{"formula": "HfHgGa", "sg": "P-6m2", "xc": "GGA-PBE", "electronic density of states near the Fermi level (within about 0.4 eV) [states/eV per atom]": 0.426}